DFT results

Q: What does GGA-PBEsol give for a neutral Mo vacancy defect (next to 3 S and 3 Se) in a sheet of Mo3S4Se2 (27-atom simulation cell, with respect to the elemental phases)?
A: The defect formation enthalpy ΔHf is 6.79 eV.

Task: estimate the GGA-PBE result for a two-dimensional (2D) nanosheet of BP (boron monophosphide).
Answer: average in-plane Young's modulus of the sheet 136.6 N/m

Task: estimate the GGA-PBE result for a neutral P vacancy defect (site 3 of 3) in Ga4Al2N3P3 [P3m1] (36 atoms/cell).
Answer: mean outward relaxation of the nearest neighbours around the defect -0.165 angstrom and max. displacement of host atoms 0.337 angstrom

Q: What does GGA-PBE give for a (11-20) thin film of AlCu (thickness t ≈ 10 Å)?
A: The near-Fermi-level density of states (DOS, window half-width ≈ 0.2 eV) is 0.287 states/eV per atom.

Task: estimate the SevenNet-0 (machine-learned potential) result for a neutral N interstitial defect in Fe2CoAl [P4/mmm] (32-atom simulation cell, with respect to the elemental phases).
Answer: defect formation enthalpy ΔHf -0.54 eV

Task: estimate the LDA result for AgSe [C2/c].
Answer: density of states at the Fermi energy 0.420 states/eV per atom and average electron speed at the Fermi level 6.341 10⁵ m/s

Q: What does GGA-PBE give for a neutral S vacancy defect in MgZnSSe [P3m1] (36-atom simulation cell, with respect to the elemental phases)?
A: The defect formation enthalpy ΔHf is 3.62 eV.

Task: estimate the GGA-PBE result for PdNi [Pmmn] (remark: without LO-TO splitting).
Answer: top zone-centre optical mode 230 cm^-1